Calculations on Cs₂Sn₂Br₄ClI (Amm2) with hybrid DFT (HSE06) yield a calculated bandgap of 1.46 eV.
With DFT (r2SCAN), we obtain for Sc₈Zr₂LiZn (I4/mmm) a calculated density of 3.731 g/cc, an average nearest-neighbor distance ⟨dNN⟩ of 3.042 angstrom, a lattice constant a of 4.618 angstrom, a lattice parameter c of 25.65 angstrom and an average distance from the Li site to its 12 nearest neighbors of 3.018 angstrom.
With MACE-MPA-0 (machine-learned potential), we obtain for Cu₂GaAl₃ (P4̄m2) a formation energy per atom of -0.16 eV/atom.
Calculations on SrMgAgAl2 (Imm2) with DFT (r2SCAN) yield a formation energy per atom of -0.25 eV/atom.
With hybrid DFT (HSE06), we obtain for InAl4SbAs4 (Imm2) a formation energy per atom of -0.48 eV/atom.
With DFT (r2SCAN), we obtain for Mg₂Cd₂Zn₂Se₅S (C2) an atomic volume of 25.2 Å^3/atom.
With DFT (r2SCAN), we obtain for CeZn₂GaAl (Imm2) a longitudinal sound velocity vl (polycrystalline) of 4.913 km s⁻¹, an isotropic aggregate VS of 2.961 km s⁻¹ and a θD from elastic constants of 364.7 K.
Calculations on Mn₂SnSe₄ (Cmmm) with PBEsol+DMFT yield a calculated bandgap of 0.00 eV.
Calculations on Cd₂Mn₃SSe₄ (R3m) with DFT-PBEsol (remark: not the ground state; without LO-TO splitting) yield a maximum zone-center phonon frequency (no LO-TO splitting) of 309 cm-1.
Calculations on rubidium hexabromotellurate (I4/m) with SevenNet-l3i5 (machine-learned potential) yield an atomic volume of 38.6 Å^3/atom.
With r²SCAN+SOC, we obtain for RhCo₂Al₄ (R3̄m) an atomic volume of 13.3 Å^3/atom.
Calculations on α-carbon tetrafluoride (under an applied pressure of 4 GPa) with DFT (LDA) yield a lowest zone-center optical phonon frequency (negative if imaginary) of 86.51 cm-1.
With r²SCAN+D4, we obtain for CaHN (Pnma) a lowest zone-center optical phonon frequency (negative if imaginary) of 140.7 cm-1, an average high-frequency dielectric constant of 4.359 and an orientationally averaged refractive index in the long-wavelength limit of 2.088.
With DFT (r2SCAN), we obtain for BaMg₂O₃ (Immm) ((100) plane strained biaxially by +0.8%) a lowest zone-center optical phonon frequency (negative if imaginary) of 110.5 cm-1, a κl,avg (300 K) of 9.703 W/m·K and an average lattice thermal conductivity of the isotopically pure crystal at 300 K of 9.898 W/m·K.
Calculations on B₄N₂PAs (P3m1) (strained +1.5% in shear between [112̄0] and [0001]) with GFN1-xTB (tight binding) yield a strain energy of 0.869 meV/atom and a stress in shear of 1.974 GPa.
Calculations on HfAgIn (P6₃/mmc) with DFT-PBEsol yield a lowest zone-center optical phonon frequency (negative if imaginary) of 55.37 cm-1, an ab-plane electron-phonon resistivity at 300 K of 74.16 μΩ cm, a phonon resistivity ρph parallel to c at T = 300 K of 16.09 μΩ cm, an electron-phonon mass enhancement parameter λ of 0.657 and an electronic mean free path at T = 300 K of 3.525 nm.